First-principles data

When CuTiCrS4 (Imma) is calculated with GGA-PBEsol, the net spin moment is 0.41 μ_B/atom.
When orthorhombic CrGe₂Se₃ (No. 71) is calculated with GGA-PBEsol, the net spin moment is 0.67 μ_B/atom.
When a (1 0 0)-oriented surface of orthorhombic CoFe (No. 65) (film 5.6 angstroms in thickness) is calculated with GGA-PBEsol, the net spin moment is 2.29 μ_B/atom.
When an ultrathin sheet of brucite-type H₂FeO₂ (3-layer-thick film) is calculated with r²SCAN+rVV10, the net spin moment is 0.80 μ_B/atom.
When cubic nickel orthotitanate (No. 227) is calculated with LDA, the net spin moment is 0.57 μ_B/atom.
We ran HSE06 on a sheet of MnCl3 (P3212) (2 layers) (remark: not the ground state) and found that its net spin moment is 1.00 μ_B/atom.
When a (0 0 1)-oriented surface of orthorhombic SRO (film 11.2 angstroms in thickness) is calculated with r²SCAN, the net spin moment is 0.40 μ_B/atom.
We ran GGA-PBE on cubic CoCuFe₄O₈ (No. 216) and found that its net spin moment is 0.57 μ_B/atom. When Cu0.5Co0.5Fe2O4 (alloy, spinel, Fd-3m) is measured, the saturation moment per atom is 0.34207 μB (powder, 298 K, room-temperature value, SQUID magnetometry).
When a (0 0 1)-oriented surface of orthorhombic Zr₃VO₈ (No. 71) (film 3.4 angstroms in thickness) is calculated with GGA-PBE (remark: doubtful), the net spin moment is 0.08 μ_B/atom.
We ran GGA-PBEsol on the (010) surface of Na2CuF4 (P21/c) (4.6 Å film) and found that its net spin moment is 0.14 μ_B/atom.
When a (1 1 0)-oriented surface of cubic VFeCoAl (No. 216) (film 4.0 angstroms in thickness) is calculated with LDA, the net spin moment is 0.00 μ_B/atom.
When a (1 1 0)-oriented surface of orthorhombic MnCoPdNi (No. 25) (film 6.3 angstroms in thickness) is calculated with BLYP, the net spin moment is 1.62 μ_B/atom.
When the (001) surface of Fe (Fm-3m) (5.5 Å film) is calculated with GGA-PBEsol, the net spin moment is 2.53 μ_B/atom.
When a (1 1 0)-oriented surface of tetragonal V₂MnFe (No. 123) (film 6.0 angstroms in thickness) is calculated with BLYP (remark: doubtful), the net spin moment is 0.17 μ_B/atom.
We ran r²SCAN on a (0 0 1)-oriented surface of monoclinic CoIr₂ (No. 15) (film 8.6 angstroms in thickness) (remark: doubtful) and found that its net spin moment is 0.67 μ_B/atom.
When a (101̄0)-oriented surface of trigonal CrMnTe₂ (No. 164) (film 10.6 angstroms in thickness) is calculated with GGA-PBEsol, the net spin moment is 1.84 μ_B/atom.
When hexagonal NiFe₂Co (No. 187) is calculated with WC, the net spin moment is 1.77 μ_B/atom.
We ran GGA-PBEsol on a (1 0 0)-oriented surface of tetragonal Ni₃Fe (No. 139) (film 3.5 angstroms in thickness) and found that its net spin moment is 1.28 μ_B/atom.
We ran GGA-PBE on a (1 1 0)-oriented surface of tetragonal Mn₂CoAu (No. 123) (film 6.3 angstroms in thickness) (remark: not the ground state) and found that its net spin moment is 2.30 μ_B/atom.
We ran LDA on a (111) slab of copper (approx. thickness 10 Å, Ni instead of the outermost Cu) (remark: doubtful) and found that its net spin moment is 0.09 μ_B/atom.
When Heusler MnCo₂Sb is calculated with r²SCAN+rVV10, the net spin moment is 1.50 μ_B/atom.
We ran GGA-PBE on hexagonal MnNiAl (No. 194) and found that its net spin moment is 1.08 μ_B/atom.
When HfTiV2O8 (C222) is calculated with GGA-PBE, the net spin moment is 0.17 μ_B/atom.
When the (010) surface of beta-Mn2V2O7 (C2/m) (8.5 Å film) is calculated with r²SCAN, the net spin moment is 0.91 μ_B/atom.
When the (10-10) surface of CoPd (R-3m) (3.8 Å film) is calculated with GGA-PBEsol, the net spin moment is 1.20 μ_B/atom.
We ran GGA-PBEsol on KFe2As2 (I4/mmm) and found that its net spin moment is 0.28 μ_B/atom.
We ran GGA-PBE on a (1 1 0)-oriented surface of orthorhombic FeCo₃ (No. 47) (film 6.0 angstroms in thickness) and found that its net spin moment is 1.90 μ_B/atom.
We ran r²SCAN on a (112̄0)-oriented surface of hexagonal TiIn (No. 187) (film 9.3 angstroms in thickness) and found that its net spin moment is 0.56 μ_B/atom.
When a (112̄0)-oriented surface of trigonal CoPdNi (No. 156) (film 6.5 angstroms in thickness) is calculated with r²SCAN, the net spin moment is 1.05 μ_B/atom.
We ran AM05 on orthorhombic V₂TaNbO₈ (No. 21) and found that its net spin moment is 0.31 μ_B/atom.
We ran GGA-PBEsol on Fe2CoAu (Pmmm) and found that its net spin moment is 1.71 μ_B/atom.
When a (0001)-oriented surface of karelianite (vanadium trioxide) (film 7.2 angstroms in thickness) is calculated with AM05, the net spin moment is 0.63 μ_B/atom.